Computed values

According to transition-state theory on CCSD(T)//PBE0-D3(BJ), the gas-phase reaction TeH(OEt) → TeH2 + MeCHO (remark: not checked against measurements) has a log10 k∞ (s⁻¹) at 200 °C of -15.2, a log10 k∞ (s⁻¹) at 300 °C of -10.2 and a log10 k∞ (s⁻¹) at 400 °C of -6.7.
At the transition-state theory on rev-vdW-DF2//r2SCAN+rVV10 level, isopropoxodimethylaluminium adsorbed on a full inhibitor layer of (dimethylamino)trimethylsilane (bound by SiMe3(NMe2) + H* → SiC3H9* + C2H7N; 2.7 per nm²) on amorphous Al2O3 with 7.2 OH per nm² (1.11 nm² cell) (remark: not checked against measurements; one patch of a glass that a learned potential made; the slab has a lower form; with estimated vibrations) shows a common logarithm of k_des in s⁻¹ for the molecularly adsorbed species leaving intact at 150 °C of 11.6.